r2SCAN run on GaLuSr3O6 in R-3c, (01-11) surface plane finished: surface energy = 1.2 J/m2
r2SCAN run on BeZrI6 in Cm finished: shear modulus = 6 GPa, Young's modulus = 15 GPa
r2SCAN run on Zn3WO6 in Pa-3 finished: mean surface energy of the equilibrium shape = 0.78 J/m², share of the equilibrium shape on its main form of face = 39 %, flatness of the equilibrium shape = 1, elongation of the equilibrium shape = 1, sphericity of the equilibrium shape = 0.97, formation energy of a 5 nm particle = -1.797 eV per atom
r2SCAN run on Bi12RuO20 in I23 finished: calculated band gap = 1.1 eV
r2SCAN run on SrBeGeO4 in P63, (11-20) surface (remark: perhaps lowered by a distortion) finished: surface energy = 1.3 J/m2
r2SCAN run on ZrPdO4 in Cmmm, neutral oxygen-site vacancy finished: change of the net moment by a vacancy = 0.00 μB
r2SCAN run on Sc7Ga(AsO4)8 in I-42m finished: net moment = 0.0 μB/atom
r2SCAN run on Ba4Ta2S9 in P2/c finished: volume = 28 Å³/atom
r2SCAN run on SnMg7Lu2 in P4/mmm finished: shear modulus = 22 GPa, Young's modulus = 57 GPa
PBEsol run on Cu4MgLi in F-43m finished: bulk modulus = 97 GPa
RPBE run on Rh2SnTe in Pmn21, (101) surface (remark: on the Te side of (101), next to Rh) finished: energy of H2's fragments side by side in RPBE = -0.06 eV
r²SCANh run on WNiBiNaO6 in Pc finished: calculated least direct gap = 3.56 eV, density = 7.98 g/cm³, energy above competing phases = 66 meV/atom
HSEsol run on In26NaAs26I in R3m finished: energy of formation = -0.3 eV/atom
an optimally tuned hybrid (PBE-based) run on TaThN3 in Pnma finished: tuned share of exact exchange at short range = 13.3 %, spread of the Wannier function that it's tuned on = 2.27 Å²
r2SCAN run on Bi2Ca4O in Pnma finished: energy of formation = -1.7 eV/atom
a calculation of effective masses (r²SCAN on HSE06's structure, without spin-orbit coupling) run on Ca4Al6O13 (C4A3) in I-43m finished: density-of-states mass of the electrons = 0.48 mₑ, density-of-states mass of the holes = 36.36 mₑ, electrons' least distance to the next band, among the states near their edge = 2.27 eV, electron mass in the lightest direction = 0.48 mₑ, electron mass in the heaviest direction = 0.48 mₑ, distance from the electrons' edge to the other spin's = 0.00 eV
r2SCAN run on K2ZrO4 in C2/c finished: volume = 17 Å³/atom
r2SCAN run on W5Nb4Ta12NaTeSe in P4/nmm finished: energy of formation = -0.2 eV/atom
r²SCAN+rVV10 run on Cd2AlAsCl4 in I41/a finished: net moment = 0.0 μB/atom
the study of a defect (r²SCAN, along one configuration coordinate) run on K3Ca12Bi4Se3I3Br6 in Pm-3n, Na on Ca's site finished: room-temperature width of the acceptor's emission band = 0.37 eV, defect's Huang-Rhys factor = 20.1
r2SCAN run on Ba7B30 in P4/mmm finished: mean surface energy of the equilibrium shape = 0.60 J/m², share of the equilibrium shape on its main form of face = 78 %, elongation of the equilibrium shape = 1
r2SCAN run on ScLaSb in I4/mmm finished: energy of formation = -1.0 eV/atom
r²SCAN+rVV10 run on HgZn2BeTe4 in I-42m finished: density = 6.33 g/cm³, energy above competing phases = 6 meV/atom, cohesive energy = 2.67 eV/atom
GW (G0W0 from r²SCAN) run on zinc-blende gallium monoarsenide in F-43m, start: r²SCAN finished: calculated band gap = 1.5 eV; vs observed: band gap = 1.42 eV (sphalerite, 298 K)
r²SCAN (on a learned potential's structures, which DFT didn't relax again where its forces were small, with any size correction from that potential's own relaxations) run on Sc4Ca3O9 in C2/m, ion: Cu, by: interstitial, directions: 1 finished: migration barrier for interstitial Cu along the easiest path = 1.76 eV
RPBE run on AlCu6Ni7Ge2 in Pmmm finished: adsorption energy of H by RPBE = -0.69 eV, adsorption energy of OH by RPBE = -0.14 eV, adsorption energy of H less that of OH by RPBE = -0.55 eV
HSE06 run on InCaB3O7 in Cmme finished: calculated least direct gap = 6.10 eV, density = 4.39 g/cm³, energy above competing phases = 73 meV/atom
r²SCAN+rVV10 run on AgThCsPo3 in Cmcm finished: energy of formation = -1.0 eV/atom
r2SCAN run on Ga4NiLu in Cmcm finished: volume = 16 Å³/atom
r2SCAN run on Al4Co5Fe in P4/mmm finished: calculated band gap = 0.0 eV
HSE06 run on LuY3O6 in R-3 finished: calculated band gap = 5.7 eV
RPBE run on AcNiGe in I41md, (112) surface finished: adsorption energy of C by RPBE = 2.46 eV